DFT results

Calculations on the reaction Hf* + F* + SiCl4(g) → HfCl* + SiFCl3(g) at a top Hf atom (originally bonded to 6 F; already out on the surface, 6.3 Å from its lattice site) on fluorinated m-HfO2(-111) with 18.3 F/nm² (in a rebuilt form of the surface, 1.31 nm² cell) with r2SCAN+rVV10 (remark: not checked against measurements; the surface has many rebuilt forms, and lower ones may exist; the surface is metastable, as it has a lower form) yield a reaction energy of the ligand's uptake of -0.32 eV. With ωB97M-V//r2SCAN+rVV10, we obtain for the reaction Cr* + F* + HCl(g) → CrCl* + HF(g) at a top Cr atom (originally bonded to 5 F) on CrF3(01-12) at its fivefold site (1.27 nm² cell) (remark: not checked against measurements; a state may be metastable) a reaction energy of the ligand's uptake of -0.16 eV.